{"compound": "Al₈Mo₃", "space_group": "C2/m", "system": "substitutional gold impurity at the molybdenum site (11-fold site), with 11.1% gold", "method": "DFT (LDA)", "density of states within about 0.4 eV of the Fermi level [states/eV per atom]": 0.309}
{"compound": "CuMoNbTi", "space_group": "F4̄3m", "method": "DFT-r2SCAN", "density of states within about 0.4 eV of the Fermi level [states/eV per atom]": 0.846}
{"compound": "ordered Ba₀.₅Sr₀.₂₅Ca₀.₂₅", "space_group": "P4mm", "system": "neutral barium antisite on the calcium site, 32-atom simulation cell", "method": "DFT-PBEsol", "density of states within about 0.4 eV of the Fermi level [states/eV per atom]": 1.376}
{"compound": "Zr2Ta2WC5", "space_group": "C2/m", "system": "Hf substituting for Zr, 1 in 6", "method": "TM", "density of states within about 0.4 eV of the Fermi level [states/eV per atom]": 0.277}
{"compound": "LaZn2In", "space_group": "Pmma", "method": "BLYP", "density of states within about 0.4 eV of the Fermi level [states/eV per atom]": 0.514}
{"compound": "BaMgPdZn", "space_group": "R3m", "method": "DFT-r2SCAN", "density of states within about 0.4 eV of the Fermi level [states/eV per atom]": 0.535}
{"compound": "AuBaMg", "space_group": "P6̄m2", "method": "DFT-PBEsol", "density of states within about 0.4 eV of the Fermi level [states/eV per atom]": 0.717}
{"compound": "WMo2VSe8", "space_group": "Pmm2", "system": "neutral H interstitial, 24-atom cell", "method": "DFT (LDA)", "density of states within about 0.4 eV of the Fermi level [states/eV per atom]": 0.262}
{"compound": "A15 Nb₃Te", "system": "substitutional lithium impurity at the niobium site, with 8.33% lithium", "method": "rev-vdW-DF2", "density of states within about 0.4 eV of the Fermi level [states/eV per atom]": 0.610}
{"compound": "Cr8Rh", "space_group": "I4/mmm", "system": "neutral Cr vacancy (14-fold site), 27-atom cell", "method": "DFT-HSE06", "density of states within about 0.4 eV of the Fermi level [states/eV per atom]": 0.601}
{"compound": "Ba₃FeN₃", "space_group": "P6₃/m", "system": "substitutional sulfur impurity at the nitrogen site, site fraction 1/12", "method": "SCAN+rVV10", "density of states within about 0.4 eV of the Fermi level [states/eV per atom]": 0.245, "spin polarisation near the Fermi level [%]": 5.47, "net spin moment of the cell [μB]": 0.891, "largest spin moment on one atom [μB]": 2.459}
{"compound": "AgHf₃Pd₁₂", "space_group": "P4/mmm", "system": "neutral silver antisite on the hafnium site (site 1 of 2), 32-atom simulation cell", "method": "DFT-r2SCAN", "remark": "doubtful", "density of states within about 0.4 eV of the Fermi level [states/eV per atom]": 0.713}
{"compound": "LaN₂V", "space_group": "P3₁21", "method": "HSE12s", "density of states within about 0.4 eV of the Fermi level [states/eV per atom]": 0.453}
{"compound": "Ni₄W", "space_group": "C2/m", "method": "HISS", "density of states within about 0.4 eV of the Fermi level [states/eV per atom]": 0.455}
{"compound": "Ga₉SrZn₃", "space_group": "C2/m", "method": "DFT-HSE06", "density of states within about 0.4 eV of the Fermi level [states/eV per atom]": 0.306}
{"compound": "NbRhCu4", "space_group": "F-43m", "system": "Ir substituting for Rh, 1 in 4", "method": "DFT-PBEsol", "density of states within about 0.4 eV of the Fermi level [states/eV per atom]": 0.394}
{"compound": "Pt₂Ta", "space_group": "Immm", "system": "neutral tantalum vacancy defect, 27-atom simulation cell", "method": "TM", "density of states within about 0.4 eV of the Fermi level [states/eV per atom]": 0.558}
{"compound": "CoGaRhZn", "space_group": "F4̄3m", "system": "neutral rhodium antisite on the cobalt site, 32-atom simulation cell", "method": "r²SCAN+rVV10", "density of states within about 0.4 eV of the Fermi level [states/eV per atom]": 0.436}
{"compound": "rutile tungsten dioxide", "method": "OFR2", "density of states within about 0.4 eV of the Fermi level [states/eV per atom]": 0.312}
{"compound": "HfNi₄P₂", "space_group": "P4₂/mnm", "method": "DFT-HSE06", "density of states within about 0.4 eV of the Fermi level [states/eV per atom]": 0.470}
{"compound": "β-tungsten", "system": "substitutional titanium dopant (14-fold site), with 12.5% titanium", "method": "LDA+SOC", "density of states within about 0.4 eV of the Fermi level [states/eV per atom]": 0.642}
{"compound": "Ca₂Cu₃Ga₄In", "space_group": "P4̄m2", "system": "substitutional lead impurity at the indium site, site fraction 1/4", "method": "DFT-HSE06", "density of states within about 0.4 eV of the Fermi level [states/eV per atom]": 0.315}
{"compound": "tungsten diarsenide (WAs₂)", "space_group": "C2/m", "system": "substitutional germanium impurity at the arsenic site (6-fold site), site fraction 1/24", "method": "LAK", "density of states within about 0.4 eV of the Fermi level [states/eV per atom]": 0.353}
{"compound": "N₄Ta₃Ti₅", "space_group": "P4mm", "system": "substitutional zirconium impurity at the titanium site (site 1 of 5), site fraction 1/20", "method": "DFT-HSE06", "density of states within about 0.4 eV of the Fermi level [states/eV per atom]": 0.433}